SrNi₂Ge₂ (strontium nickel germanide) (space group I4/mmm, tetragonal), structure optimized with r2SCAN / r2SCAN + Boltzmann transport with a constant mean free path (remark: not checked against measurements) / transverse Lorentz-force magnetoresistance Δρ/ρ (mean over three axes, B × MFP = 100 T nm) 1.3 % / transverse Lorentz-force magnetoresistance Δρ/ρ (mean over three axes, B × MFP = 1000 T nm) 32 % / orbital contribution to the longitudinal magnetoresistance at Bλ = 100 T nm, averaged over x, y and z 0.78 % / orbital contribution to the longitudinal magnetoresistance at Bλ = 1000 T nm, averaged over x, y and z 14 %
intermetallic Y₂Ni₂Sn (space group Immm, orthorhombic), r2SCAN-optimized geometry with lattice parameters a < b < c / HSE06 + Boltzmann transport with a constant mean free path (remark: not checked against measurements) / transverse Lorentz-force magnetoresistance Δρ/ρ (mean over three axes, B × MFP = 100 T nm) 1.8 % / transverse Lorentz-force magnetoresistance Δρ/ρ (mean over three axes, B × MFP = 1000 T nm) 54 % / orbital contribution to the longitudinal magnetoresistance at Bλ = 100 T nm, averaged over x, y and z 0.67 % / orbital contribution to the longitudinal magnetoresistance at Bλ = 1000 T nm, averaged over x, y and z 14 %
Rh₅B₄ (rhodium boride) (space group P6₃/mmc, hexagonal), structure optimized with r2SCAN / HSE06 + Boltzmann transport with a constant mean free path (remark: not checked against measurements) / transverse Lorentz-force magnetoresistance Δρ/ρ (mean over three axes, B × MFP = 100 T nm) 2.5 % / transverse Lorentz-force magnetoresistance Δρ/ρ (mean over three axes, B × MFP = 1000 T nm) 58 % / orbital contribution to the longitudinal magnetoresistance at Bλ = 100 T nm, averaged over x, y and z 1.3 % / orbital contribution to the longitudinal magnetoresistance at Bλ = 1000 T nm, averaged over x, y and z 20 %
D022 HfGa₃, structure optimized with r2SCAN / HSE06 + Boltzmann transport with a constant mean free path (remark: not checked against measurements) / transverse Lorentz-force magnetoresistance Δρ/ρ (mean over three axes, B × MFP = 100 T nm) 0.60 % / transverse Lorentz-force magnetoresistance Δρ/ρ (mean over three axes, B × MFP = 1000 T nm) 25 % / orbital contribution to the longitudinal magnetoresistance at Bλ = 100 T nm, averaged over x, y and z 0.27 % / orbital contribution to the longitudinal magnetoresistance at Bλ = 1000 T nm, averaged over x, y and z 9.7 %
Sc6Pb5 (space group Ibam), r2SCAN structure, axes c < a < b / HSE06 + Boltzmann transport with a constant mean free path (remark: not checked against measurements) / transverse Lorentz-force magnetoresistance Δρ/ρ (mean over three axes, B × MFP = 100 T nm) 3.8 % / transverse Lorentz-force magnetoresistance Δρ/ρ (mean over three axes, B × MFP = 1000 T nm) 81 % / orbital contribution to the longitudinal magnetoresistance at Bλ = 100 T nm, averaged over x, y and z 1.8 % / orbital contribution to the longitudinal magnetoresistance at Bλ = 1000 T nm, averaged over x, y and z 26 %
intermetallic Li₂AuIn (space group F4̄3m, cubic), structure optimized with r2SCAN / PBEsol + Boltzmann transport with a constant mean free path (remark: not checked against measurements) / transverse Lorentz-force magnetoresistance Δρ/ρ (mean over three axes, B × MFP = 100 T nm) 0.41 % / transverse Lorentz-force magnetoresistance Δρ/ρ (mean over three axes, B × MFP = 1000 T nm) 16 % / orbital contribution to the longitudinal magnetoresistance at Bλ = 100 T nm, averaged over x, y and z 0.32 % / orbital contribution to the longitudinal magnetoresistance at Bλ = 1000 T nm, averaged over x, y and z 9.6 %
Ta2Se (space group P4/nmm), r2SCAN structure / r2SCAN + spin-orbit coupling + Boltzmann transport with a constant mean free path (remark: not checked against measurements; without dispersion, so weakly bound layers or chains may lie too far apart) / transverse Lorentz-force magnetoresistance Δρ/ρ (mean over three axes, B × MFP = 100 T nm) 2.4 % / transverse Lorentz-force magnetoresistance Δρ/ρ (mean over three axes, B × MFP = 1000 T nm) 74 % / orbital contribution to the longitudinal magnetoresistance at Bλ = 100 T nm, averaged over x, y and z 0.68 % / orbital contribution to the longitudinal magnetoresistance at Bλ = 1000 T nm, averaged over x, y and z 17 %
PdPb2 (space group I4/mcm), r2SCAN structure / PBEsol + Boltzmann transport with a constant mean free path (remark: not checked against measurements) / transverse Lorentz-force magnetoresistance Δρ/ρ (mean over three axes, B × MFP = 100 T nm) 2.8 % / transverse Lorentz-force magnetoresistance Δρ/ρ (mean over three axes, B × MFP = 1000 T nm) 64 % / orbital contribution to the longitudinal magnetoresistance at Bλ = 100 T nm, averaged over x, y and z 1.8 % / orbital contribution to the longitudinal magnetoresistance at Bλ = 1000 T nm, averaged over x, y and z 27 %